First-principles data

With DFT-r2SCAN, we obtain for a-Sn-Hf-In-Ga-O (cation ratio Sn:Hf:In:Ga = 29:27:24:20) (remark: a learned potential made the glass) a static relative permittivity εr of 15.8.
With r²SCAN with HSE06's shift, we obtain for amorphous Ti61Ge30Ta9 oxide (remark: a learned potential made the glass) a calculated Tauc gap of 4.19 eV and a refractive index at a wavelength of 633 nm of 2.155.
With r²SCAN+rVV10, we obtain for a-Ba17.8Al15.1Si8.2B4.6O35.9N18.5 (remark: a learned potential made the glass) a mean bond distance of 2.327 Å and a formation energy per atom of -2.45 eV/atom.
With r²SCAN+rVV10, we obtain for amorphous Ti85Hf15 oxide (remark: a learned potential made the glass) a gravimetric density of 4.767 g/cm³, an E-modulus of 123 GPa, an average coordination number of the cations of 5.71, a mean bond distance of 1.968 Å and a formation energy per atom of -3.36 eV/atom.